Calculated properties

| crystal | case | theory | remark | result |
|---|---|---|---|---|
| a-HfO₂ with a surface OH coverage of 6.7 per nm² | tetrakis(dimethylamido)hafnium adsorbed on a full inhibitor layer of butanoic acid (bound by nPrCOOH + OH* → C4H7O2* + H2O; 5.0 per nm²), less one molecule per cell,, 1.19 nm² supercell, gas pressure 10 Pa | transition-state theory on rev-vdW-DF2//r2SCAN+rVV10 | not checked against measurements; one patch of a glass that a learned potential made; with estimated vibrations | log10 θ_mol,eq (fractional, non-reactive) at 250 °C -9.2 |
| TiN (100), bare | hydridodimethylaluminium adsorbed on a full inhibitor layer of butanethiol (bound by BuSH → C4H9S* + ½ H2; 5.6 per nm²), less one molecule per cell,, 1.78 nm² supercell, gas pressure 10 Pa | transition-state theory on rev-vdW-DF2//r2SCAN+rVV10 | not checked against measurements; the reference layer relaxed to a lower form; with estimated vibrations | log10 θ_mol,eq (fractional, non-reactive) at 250 °C -6.5 |
| methyl-terminated amorphous SiO₂ with residual OH (2.8 Si-CH₃ and 1.4 OH per nm²), a model of SiOCH | bis(hexafluoroacetylacetonato)copper adsorbed on a full inhibitor layer of (dimethylamino)trimethylsilane (bound by SiMe3(NMe2) + H* → SiC3H9* + C2H7N; 0.7 per nm²), 1.45 nm² supercell, gas pressure 10 Pa | transition-state theory on HSE06-D3(BJ)//r2SCAN+rVV10 | not checked against measurements; crowded by its periodic images; one patch of a glass that a learned potential made; the slab may have a lower form; with estimated vibrations | log10 θ_mol,eq (fractional, non-reactive) at 250 °C -7.2 |
| amorphous MoO3 with 4.1 OH per nm² (a model of molybdenum's native oxide), carrying the product of O-H* + Ru(EtCp)2 → O-Ru(EtCp)* + EtCpH | H2 adsorbed, 1.46 nm² cell, gas at 10 Pa | transition-state theory on optB88-vdW//r2SCAN+rVV10 | not checked against measurements; one patch of a glass that a learned potential made; the reference surface relaxed to a lower form | log10 θ_mol,eq (fractional, non-reactive) at 250 °C -6.9 |
| bare CoSi2(111), ending in a Si-Co-Si trilayer | MoCl5 adsorbed on a full inhibitor layer of (dimethylamino)trimethylsilane (bound by SiMe3(NMe2) → SiC5H14N* + H*; 2.7 per nm²), less one molecule per cell,, 1.10 nm² cell, gas at 10 Pa | transition-state theory on optB88-vdW//r2SCAN+rVV10 | not checked against measurements; the adsorbed precursor is ionized, so this holds only at about one per cell; with estimated vibrations | log10 θ_mol,eq (fractional, non-reactive) at 400 °C -2.1 |
| bare Ru(0001) surface | tetrakis(dimethylamido)hafnium adsorbed on a full inhibitor layer of 1-hexene (bound by BuCHCH2 → C6H11* + ½ H2; 4.4 per nm²), less one molecule per cell,, 1.57 nm² supercell, gas pressure 10 Pa | transition-state theory on r2SCAN+rVV10 | not checked against measurements; with estimated vibrations | log10 θ_mol,eq (fractional, non-reactive) at 250 °C -5.9 |
| adsorbate-free (010) face of NiSi (Miller indices referred to the Pnma cell with b shortest) | tetrakis(dimethylamido)hafnium adsorbed, 1.13 nm² supercell, gas pressure 10 Pa | transition-state theory on r2SCAN+rVV10 | not checked against measurements; crowded by its periodic images; the slab has a lower form | log10 θ_mol,eq (fractional, non-reactive) at 250 °C 0.0 |
| bare Mo(110) | MoCl5 adsorbed on a full inhibitor layer of phenylphosphonic acid (bound by PhPO3H2 → PC6H6O3* + ½ H2; 2.0 per nm²), 1.54 nm² cell, gas at 10 Pa | transition-state theory on rev-vdW-DF2//r2SCAN+rVV10 | not checked against measurements; each molecule is taken to wait as the bound ion; the adsorbed precursor is ionized, so this holds only at about one per cell; with estimated vibrations | log10 θ_mol,eq (fractional, non-reactive) at 400 °C 0.0 |
| RuO₂ (110), bare | tetrakis(dimethylamido)hafnium adsorbed, 1.18 nm² supercell, gas pressure 10 Pa | transition-state theory on r2SCAN+rVV10 | r2SCAN+rVV10's magnetism here may be an artefact | log10 θ_mol,eq (fractional, non-reactive) at 250 °C 0.0 |
| hydroxylated wurtzite ZnO(0001) (5.6 bridging OH/nm²) | MoCl5 adsorbed on a full inhibitor layer of aniline (bound by aniline + OH* → C6H6N* + H2O; 4.9 per nm²), less one molecule per cell,, 1.44 nm² supercell, gas pressure 10 Pa | transition-state theory on optB88-vdW//r2SCAN+rVV10 | not checked against measurements; the adsorbed precursor is ionized, so this holds only at about one per cell; the polar slab has an unscreened field; with estimated vibrations | log10 θ_mol,eq (fractional, non-reactive) at 400 °C -5.3 |
| bare TaN(100), cubic phase, distorted | bis(ethylbenzene)molybdenum adsorbed, 1.54 nm² supercell, gas pressure 10 Pa | transition-state theory on optB88-vdW//r2SCAN+rVV10 | not checked against measurements; a structure isn't fully relaxed; its electronic state is in doubt; the adsorbed molecule has a nearly broken bond; the ideal slab's distortion is peculiar to this cell | log10 θ_mol,eq (fractional, non-reactive) at 250 °C -1.2 |
| hexagonal-phase La₂O₃(0001) hydroxylated to 10.0 OH groups/nm² | bis(ethylcyclopentadienyl)ruthenium adsorbed on a full inhibitor layer of butanethiol (bound by BuSH + OH* → C4H9S* + H2O; 5.8 per nm²), 1.20 nm² supercell, gas pressure 10 Pa | transition-state theory on optB88-vdW//r2SCAN+rVV10 | not checked against measurements; crowded by its periodic images; the slab has a lower form; the surface has many forms, and lower ones may exist; with estimated vibrations | log10 θ_mol,eq (fractional, non-reactive) at 250 °C -7.8 |
| F-terminated amorphous Al₂O₃ (7.2 F nm⁻²) | tricarbonyl(trimethylenemethane)ruthenium adsorbed on a full inhibitor layer of aniline (bound by aniline → aniline*; 0.9 per nm²), 1.11 nm² supercell, gas pressure 10 Pa | transition-state theory on HSE06-D3(BJ)//r2SCAN+rVV10 | not checked against measurements; one patch of a glass that a learned potential made; the slab has a lower form; with estimated vibrations | log10 θ_mol,eq (fractional, non-reactive) at 250 °C -7.4 |
| hydroxylated rutile SnO2(110), with 4.7 terminal OH and 4.7 bridging OH per nm² | bis(ethylcyclopentadienyl)ruthenium adsorbed on a full inhibitor layer of (dimethylamino)trimethylsilane (bound by SiMe3(NMe2) + H* → SiC3H9* + C2H7N; 2.3 per nm²), less one molecule per cell,, 1.29 nm² cell, gas at 10 Pa | transition-state theory on r2SCAN+rVV10 | not checked against measurements; sensitive to the slab's thickness; with estimated vibrations | log10 θ_mol,eq (fractional, non-reactive) at 250 °C -5.7 |
| bare Ir(111) | tricarbonyl(trimethylenemethane)ruthenium adsorbed on a full inhibitor layer of (dimethylamino)trimethylsilane (bound by SiMe3(NMe2) → SiC5H14N* + ½ H2; 1.9 per nm²), 1.59 nm² cell, gas at 10 Pa | transition-state theory on rev-vdW-DF2//r2SCAN+rVV10 | not checked against measurements; it binds more strongly between the inhibitors; rates may be too high at low temperature; with estimated vibrations | log10 θ_mol,eq (fractional, non-reactive) at 250 °C -9.4 |
| a-InGaZnO₄ with a surface OH coverage of 6.9 per nm² | bis(ethylcyclopentadienyl)ruthenium adsorbed on a full inhibitor layer of aniline (bound by aniline + OH* → C6H6N* + H2O; 4.3 per nm²), less one molecule per cell,, 1.16 nm² supercell, gas pressure 10 Pa | transition-state theory on HSE06-D3(BJ)//r2SCAN+rVV10 | not checked against measurements; crowded by its periodic images; one patch of a glass that a learned potential made; the slab has a lower form; with estimated vibrations | log10 θ_mol,eq (fractional, non-reactive) at 250 °C -6.0 |